First-principles data

With r2SCAN, we obtain for V2Ni6Rh (C2/m) an imaginary part of the interband dielectric function at 3 eV of 19 and an imaginary part of the interband dielectric function at 5 eV of 6.5.
Calculations on Ti4Ga2CN (P-3m1, No. 164) with r2SCAN yield a K0 of 159 GPa.